DFT results

Crystal  Space group  Method  Result
GaAlSe3  Cmc21  r2SCAN+rVV10 and r2SCAN  largest longitudinal e 0.25 C/m²; size of hydrostatic d 1.1 pC/N; largest thickness coupling k2 0.5 %; largest shear thickness coupling k2 1.3 %; largest clamped film e31f 0.26 C/m²; largest harvesting figure 0.63 GPa
CuZnW2O8  #1  r2SCAN and HSE06  largest longitudinal e 1.65 C/m²; largest longitudinal d 25.5 pC/N; largest shear d 30.3 pC/N; size of hydrostatic d 14.6 pC/N; largest longitudinal g 144 mV m/N; largest thickness coupling k2 15.6 %
Na3POS3 (sodium trithiophosphate)  #36  r²SCAN  largest longitudinal e 0.34 C/m²; largest longitudinal d 9.1 pC/N; largest shear d 12.7 pC/N; size of hydrostatic d 0.2 pC/N; largest longitudinal g 163 mV m/N; largest thickness coupling k2 3.9 %
SrAs  P-6m2  r2SCAN+rVV10 and r2SCAN  largest longitudinal e 0.18 C/m²; largest longitudinal d 3.8 pC/N; largest shear d 7.5 pC/N; size of hydrostatic d 0.0 pC/N; largest longitudinal g 44.6 mV m/N; largest thickness coupling k2 0.4 %
Ag2GeO3 (silver metagermanate)  #19  r²SCAN  largest longitudinal e 0.06 C/m²; largest longitudinal d 1.1 pC/N; largest shear d 10.1 pC/N; size of hydrostatic d 0.0 pC/N; largest longitudinal g 12.8 mV m/N; largest thickness coupling k2 0.0 %
ScNbNi2Sn2  R3m  r²SCAN  largest longitudinal e 0.43 C/m²; largest longitudinal d 2.9 pC/N; largest shear d 5.3 pC/N; size of hydrostatic d 0.7 pC/N; largest longitudinal g 12.0 mV m/N; largest thickness coupling k2 0.3 %
RbIO3 (rubidium iodate)  #160  r²SCAN  largest longitudinal e 1.07 C/m²; largest longitudinal d 24.8 pC/N; largest shear d 38.9 pC/N; size of hydrostatic d 26.5 pC/N; largest longitudinal g 298 mV m/N; largest thickness coupling k2 29.4 %
Ba(OH)2·H2O  #26  r2SCAN+rVV10 and r2SCAN  largest longitudinal e 0.25 C/m²; largest longitudinal d 11.2 pC/N; largest shear d 15.1 pC/N; size of hydrostatic d 3.8 pC/N; largest longitudinal g 176 mV m/N; largest thickness coupling k2 2.3 %
InVSbF6  P3  r2SCAN+U+rVV10 and HSE06  largest longitudinal e 0.71 C/m²; largest longitudinal d 53.5 pC/N; largest shear d 65.1 pC/N; size of hydrostatic d 49.3 pC/N; largest longitudinal g 513 mV m/N; largest thickness coupling k2 24.4 %
RuAsP  Pmn21  r²SCAN  largest longitudinal e 0.14 C/m²; largest longitudinal d 0.6 pC/N; largest shear d 1.2 pC/N; size of hydrostatic d 0.6 pC/N; largest longitudinal g 2.1 mV m/N; largest thickness coupling k2 0.0 %
V2Fe3Ge2  #160  r²SCAN  largest longitudinal e 2.36 C/m²; largest longitudinal d 9.7 pC/N; largest shear d 17.9 pC/N; size of hydrostatic d 0.3 pC/N; largest longitudinal g 13.5 mV m/N; largest thickness coupling k2 2.0 %
C7H14O2Cl2  P1  r2SCAN+rVV10 and r2SCAN  largest longitudinal e 0.24 C/m²; size of hydrostatic d 6.2 pC/N; largest thickness coupling k2 6.5 %; largest clamped film e31f 0.11 C/m²; largest harvesting figure 0.45 GPa
AgB2O4  #122  r2SCAN and HSE06  largest longitudinal e 0.16 C/m²; largest longitudinal d 1.0 pC/N; largest shear d 2.3 pC/N; size of hydrostatic d 0.0 pC/N; largest longitudinal g 15.7 mV m/N; largest thickness coupling k2 0.1 %
8H-zinc sulfide  #186  r²SCAN  largest longitudinal e 0.16 C/m²; largest longitudinal d 1.6 pC/N; largest shear d 2.7 pC/N; size of hydrostatic d 0.1 pC/N; largest longitudinal g 21.0 mV m/N; largest thickness coupling k2 0.2 %
Mg2SiSe4  #121  r2SCAN+rVV10 and r2SCAN  largest longitudinal e 0.25 C/m²; largest longitudinal d 7.5 pC/N; largest shear d 22.8 pC/N; size of hydrostatic d 0.0 pC/N; largest longitudinal g 114 mV m/N; largest thickness coupling k2 1.7 %
KCoAu3(CN)6  P312  r2SCAN and HSE06  largest longitudinal e 0.06 C/m²; largest longitudinal d 7.7 pC/N; size of hydrostatic d 0.0 pC/N; largest longitudinal g 200 mV m/N; largest thickness coupling k2 0.3 %; largest clamped film e31f 0.13 C/m²
Cd3BeO4  Pmn21  r²SCAN  largest longitudinal e 1.25 C/m²; largest longitudinal d 15.5 pC/N; largest shear d 22.4 pC/N; size of hydrostatic d 0.5 pC/N; largest longitudinal g 124 mV m/N; largest thickness coupling k2 8.0 %
MgSnO3  R3c  r²SCAN  largest longitudinal e 0.44 C/m²; largest longitudinal d 1.1 pC/N; largest shear d 1.3 pC/N; size of hydrostatic d 2.2 pC/N; largest longitudinal g 10.2 mV m/N; largest thickness coupling k2 0.6 %
BiTiNbO6  #1  r²SCAN  largest longitudinal e 1.66 C/m²; largest longitudinal d 11.2 pC/N; largest shear d 12.1 pC/N; size of hydrostatic d 7.2 pC/N; largest longitudinal g 32.9 mV m/N; largest thickness coupling k2 4.5 %
LaVN3  #1  r²SCAN  largest longitudinal e 3.04 C/m²; largest longitudinal d 26.5 pC/N; largest shear d 35.6 pC/N; size of hydrostatic d 20.5 pC/N; largest longitudinal g 96.5 mV m/N; largest thickness coupling k2 21.1 %
AlSiAsS  #156  r2SCAN+rVV10 and r2SCAN  largest longitudinal e 0.10 C/m²; largest longitudinal d 4.0 pC/N; largest shear d 6.2 pC/N; size of hydrostatic d 3.3 pC/N; largest longitudinal g 81.6 mV m/N; largest thickness coupling k2 0.8 %
CaBi2PdO6  #146  r²SCAN  largest longitudinal e 4.72 C/m²; size of hydrostatic d 20.6 pC/N; largest longitudinal g 113 mV m/N; largest thickness coupling k2 29.1 %; largest shear thickness coupling k2 62.5 %; largest clamped film e31f 7.78 C/m²
KPrGeSe4  P21  r2SCAN+rVV10 and r2SCAN  largest longitudinal e 0.43 C/m²; largest longitudinal d 8.4 pC/N; largest shear d 11.3 pC/N; size of hydrostatic d 4.5 pC/N; largest longitudinal g 78.6 mV m/N; largest thickness coupling k2 3.1 %
CsTlBr4 (cesium tetrabromothallate(III))  #19  r2SCAN+rVV10 and r2SCAN  largest longitudinal e 0.01 C/m²; largest longitudinal d 0.5 pC/N; largest shear d 3.9 pC/N; size of hydrostatic d 0.0 pC/N; largest longitudinal g 7.3 mV m/N; largest thickness coupling k2 0.0 %